Computed values

Task: estimate the r²SCAN result for Nb substituting for Mo in W4Mo in R-3m (1 in 7) (remark: doubtful: it includes the strain energy of another functional's geometry).
Answer: substitution energy E_sub -0.32 eV

Task: estimate the LDA result for Te at the Se position in Mg3S2Se in #164 (1 in 4).
Answer: substitution energy E_sub 1.44 eV

Q: What does revTPSS give for As at the P position (site 1 of 2) in Mg3P2 (trimagnesium diphosphide) in #206 (1 in 16) (remark: doubtful: it includes the strain energy of another functional's geometry)?
A: The substitution energy E_sub is 0.13 eV.

Task: estimate the PBEsol result for N at the S position in MgCdSSe in #25 (1 in 8).
Answer: substitution energy E_sub 3.54 eV

Q: What does WC give for Ge at the P position (next to 4 In) in AlIn4P5 in #82 (1 in 15) (remark: doubtful: it includes the strain energy of another functional's geometry)?
A: The substitution energy E_sub is 1.56 eV.

Q: What does SevenNet-0+D3(BJ) (machine-learned potential) give for Nb at the W position (site 2 of 3) in MoWSi4 in #3 (1 in 6)?
A: The substitution energy E_sub is -0.52 eV.

Task: estimate the PET-OMAD-S (machine-learned potential) result for Ga at the Ge position in GeSi7 in #25 (1 in 4).
Answer: substitution energy E_sub 0.27 eV

Q: What does PBEsol give for Cd at the Hg position in ZnHgS2 in #156 (1 in 9)?
A: The substitution energy E_sub is -0.93 eV.

Q: What does PBE+rVV10L give for a substitutional Zr dopant in hcp titanium (1 in 36) (remark: doubtful: it includes the strain energy of another functional's geometry)?
A: The substitution energy E_sub is 0.22 eV.

Task: estimate the PBEsol result for W at the Nb position in NbTaMgO6 in #113 (1 in 4).
Answer: substitution energy E_sub 2.51 eV

Task: estimate the LDA result for Si substituting for As in zinc-blende AlAs in F-43m (1 in 27) (remark: doubtful: it includes the strain energy of another functional's geometry).
Answer: substitution energy E_sub 2.21 eV

Q: What does vdW-DF-C09 give for Sn at the Bi position in tetragonal PdBi2 (under -1.2% of biaxial strain in the (001) plane, 1 in 18) (remark: doubtful: it includes the strain energy of another functional's geometry)?
A: The substitution energy E_sub is -0.24 eV.

Q: What does BLYP give for Zr at the Ta position in Ta2O5 (ditantalum pentoxide) in #55 (1 in 8) (remark: doubtful: it includes the strain energy of another functional's geometry)?
A: The substitution energy E_sub is 0.93 eV.

Task: estimate the PBEsol result for Ge substituting for Si in FeSi-type RuSi in P213 (1 in 16).
Answer: substitution energy E_sub 0.87 eV

Q: What does PET-OMAD-S (machine-learned potential) give for Sb at the S position in a sheet of TiSSe (1 in 12)?
A: The substitution energy E_sub is 2.33 eV.

Q: What does PBE give for Ge at the Sb position in Mg2Na2SbAs in #51 (1 in 4) (remark: doubtful: it includes the strain energy of another functional's geometry)?
A: The substitution energy E_sub is 1.42 eV.

Q: What does PBEsol give for Sn substituting for Zr (site 1 of 2) in HfZr3O8 in Amm2 (1 in 6) (remark: doubtful: it includes the strain energy of another functional's geometry)?
A: The substitution energy E_sub is 5.71 eV.

Q: What does r²SCAN+rVV10 give for Fe at the Ti position in SrTiO3 (strontium titanium trioxide) in #160 (1 in 7) (remark: doubtful)?
A: The substitution energy E_sub is 6.53 eV.

Q: What does SevenNet-0 (machine-learned potential) give for Ga substituting for Ti in Ba2ZrTiO6 in Amm2 (1 in 4)?
A: The substitution energy E_sub is 5.37 eV.

Q: What does PBE+D3(BJ) give for Br substituting for Te in Hf3SSe4Te in P3m1 (1 in 4)?
A: The substitution energy E_sub is -0.95 eV.

Q: What does r²SCAN give for Ga at the Si position in Ta2SiGe in #44 (1 in 8)?
A: The substitution energy E_sub is 0.25 eV.

Task: estimate the PBEsol result for P at the O position (site 4 of 4) in ZnMg7O8 in #10 (1 in 16).
Answer: substitution energy E_sub 9.32 eV

Task: estimate the MACE-MPA-0 (machine-learned potential) result for Zn at the B position in c-boron nitride (1 in 27).
Answer: substitution energy E_sub 5.40 eV

Task: estimate the PET-OMat-S (machine-learned potential) result for Sb at the Ge position (site 2 of 2) in Ge5SiN8 in #82 (1 in 10).
Answer: substitution energy E_sub 2.93 eV